According to PBEsol ΔSCF on r2SCAN+rVV10 geometries, an F atom (bonded to Hf of the surface; accepting an H bond from O) of reacted F2 (split into 2 × F (on Hf)) on hydroxylated m-HfO2(001) at a bridging OH coverage of 7.6 nm⁻² (at a coverage of 0.95/nm²) (remark: its lab check passed, but had no case like this; other products may be lower) has a F 1s core ionization energy (relative to the vacuum level of the surface with no adsorbate, calibrated using one experimental peak) of 689.34 eV. At the PBEsol ΔSCF on r2SCAN+rVV10 geometries level, an F atom (in F5W; bonded to W; F-W 1.88 Å) of the adsorbed product of the step WF6 → WF5* + F* on bare Al(111) surface (at a coverage of 0.91/nm²) (remark: its lab check passed, but had no case like this; the product may have lower forms) shows a F 1s BE (vs. EF, one-point calibration to experiment) of 683.96 eV.